Simulation summary

Q: What does r²SCAN+rVV10 give for AgPtTe₄ (#12)?
A: The number of electrons in occupied 4d states per Ag atom is 9.7, the EF-referenced center of mass of the occupied Ag 4d partial DOS is -5.01 eV, the number of electrons in occupied 5d states per Pt atom is 8.8, the EF-referenced center of mass of the occupied Pt 5d partial DOS is -4.11 eV, the number of electrons in occupied 5s states per Te atom is 1.9 and the EF-referenced center of mass of the occupied Te 5s partial DOS is -11.69 eV.

Task: estimate the DFT-r2SCAN result for SbP₂O₇ (#4).
Answer: number of electrons in occupied 5s states per Sb atom 1.3, band center ε_5s − E_VBM of occupied Sb states -7.79 eV, number of electrons in occupied 5p states per Sb atom 1.2, band center ε_5p − E_VBM of occupied Sb states -7.99 eV, number of electrons in occupied 3p states per P atom 1.0 and band center ε_3p − E_VBM of occupied P states -7.45 eV

Q: What does r²SCAN+rVV10 give for ZrS₂ (#166)?
A: The number of electrons in occupied 4d states per Zr atom is 2.6, the number of electrons in occupied 3p states per S atom is 4.6 and the band center ε_3p − E_VBM of occupied S states is -2.33 eV.

Q: What does DFT-r2SCAN give for Mg₂Ni₂RhZn₅ (#127)?
A: The number of electrons in occupied 3d states per Ni atom is 9.1, the EF-referenced center of mass of the occupied Ni 3d partial DOS is -1.83 eV, the number of electrons in occupied 4d states per Rh atom is 8.8, the EF-referenced center of mass of the occupied Rh 4d partial DOS is -2.23 eV, the number of electrons in occupied 3d states per Zn atom is 10 and the EF-referenced center of mass of the occupied Zn 3d partial DOS is -7.53 eV.

Task: estimate the r²SCAN+U result for ZnFeF5·2H2O (Imma).
Answer: number of electrons in occupied 3d states per Zn atom 10, band center ε_3d − E_VBM of occupied Zn states -2.95 eV, number of electrons in occupied 3d states per Fe atom 5.5, band center ε_3d − E_VBM of occupied Fe states -5.59 eV, number of electrons in occupied 2p states per O atom 5.1 and band center ε_2p − E_VBM of occupied O states -3.46 eV

Task: estimate the DFT-r2SCAN result for CeRhSi₂ (#63).
Answer: number of electrons in occupied 3p states per Si atom 2.7 and EF-referenced center of mass of the occupied Si 3p partial DOS -3.25 eV

Q: What does DFT-r2SCAN give for CsC₄O₂N₂H₃S (#12)?
A: The number of electrons in occupied 2p states per N atom is 3.7, the band center ε_2p − E_VBM of occupied N states is -6.68 eV, the number of electrons in occupied 1s states per H atom is 0.6, the band center ε_1s − E_VBM of occupied H states is -7.54 eV, the number of electrons in occupied 3p states per S atom is 4.5 and the band center ε_3p − E_VBM of occupied S states is -1.51 eV.

Task: estimate the r²SCAN+rVV10 result for CHLiO₂ (#15).
Answer: number of electrons in occupied 1s states per H atom 0.8, band center ε_1s − E_VBM of occupied H states -4.73 eV, number of electrons in occupied 2p states per C atom 2.0, band center ε_2p − E_VBM of occupied C states -5.27 eV, number of electrons in occupied 2p states per O atom 4.8 and band center ε_2p − E_VBM of occupied O states -2.38 eV

Task: estimate the DFT-r2SCAN result for RaLaAlO₄ (#19).
Answer: number of electrons in occupied 5d states per La atom 1.2, band center ε_5d − E_VBM of occupied La states -2.10 eV, number of electrons in occupied 4f states per La atom 0.2, band center ε_4f − E_VBM of occupied La states -1.21 eV, number of electrons in occupied 3p states per Al atom 0.7 and band center ε_3p − E_VBM of occupied Al states -2.55 eV

Q: What does DFT-r2SCAN give for ordered In₀.₂Ga₀.₆Al₀.₂ (#12)?
A: The number of electrons in occupied 4p states per Ga atom is 1.9, the EF-referenced center of mass of the occupied Ga 4p partial DOS is -3.82 eV, the number of electrons in occupied 3p states per Al atom is 2.0 and the EF-referenced center of mass of the occupied Al 3p partial DOS is -4.33 eV.

Task: estimate the r²SCAN+rVV10 result for InSn5Te6 (C2/m).
Answer: number of electrons in occupied 5s states per Te atom 1.8, EF-referenced center of mass of the occupied Te 5s partial DOS -11.49 eV, number of electrons in occupied 5p states per Te atom 4.3 and EF-referenced center of mass of the occupied Te 5p partial DOS -3.03 eV

Task: estimate the DFT-r2SCAN result for Ta2NbRu (Fm-3m).
Answer: number of electrons in occupied 5d states per Ta atom 3.8, EF-referenced center of mass of the occupied Ta 5d partial DOS -2.33 eV, number of electrons in occupied 4d states per Nb atom 4.5, EF-referenced center of mass of the occupied Nb 4d partial DOS -1.90 eV, number of electrons in occupied 4d states per Ru atom 7.2 and EF-referenced center of mass of the occupied Ru 4d partial DOS -2.95 eV

Q: What does DFT-r2SCAN give for Zr₃SnN (#63)?
A: The number of electrons in occupied 2p states per N atom is 4.1 and the EF-referenced center of mass of the occupied N 2p partial DOS is -5.03 eV.

Task: estimate the r²SCAN+rVV10 result for B2P2N2Br4Cl6 (Cmce).
Answer: number of electrons in occupied 4p states per Br atom 5.3, band center ε_4p − E_VBM of occupied Br states -1.09 eV, number of electrons in occupied 3p states per Cl atom 5.1 and band center ε_3p − E_VBM of occupied Cl states -3.70 eV

Task: estimate the r²SCAN+rVV10 result for C₁₄H₂₀CuN₄O₁₂Zn (#2).
Answer: number of electrons in occupied 3d states per Zn atom 10, band center ε_3d − E_VBM of occupied Zn states -5.40 eV, number of electrons in occupied 2p states per C atom 2.2, band center ε_2p − E_VBM of occupied C states -6.33 eV, number of electrons in occupied 2p states per O atom 4.7 and band center ε_2p − E_VBM of occupied O states -4.91 eV

Q: What does DFT-r2SCAN give for Zr₃RhPt₂ZnIn₂ (#38)?
A: The number of electrons in occupied 4d states per Zr atom is 3.0, the EF-referenced center of mass of the occupied Zr 4d partial DOS is -2.47 eV, the number of electrons in occupied 4d states per Rh atom is 8.4, the EF-referenced center of mass of the occupied Rh 4d partial DOS is -2.52 eV, the number of electrons in occupied 5d states per Pt atom is 8.9 and the EF-referenced center of mass of the occupied Pt 5d partial DOS is -3.94 eV.